DFT results

[r2SCAN] heavily doped InGaZnO4 (R3m) in which 1.4×10²¹ antimony atoms per cm³ replace 11.1% of the gallium atoms, host crystal with unmixed Ga and Zn layers at its undoped r2SCAN lattice constants, regularly spaced neutral dopants, without spin-orbit effects (remark: not checked against measurements): mean energy of the Sb p level in the conduction band (above the valence band edge) = 4.54 eV, bottom of the Sb p level in the conduction band (above the valence band edge) = 4.34 eV, top of the Sb p level in the conduction band (above the valence band edge) = 5.14 eV, filling of the Sb p level in the conduction band = 0.0 %, share on Sb of the Sb p level in the conduction band = 34 %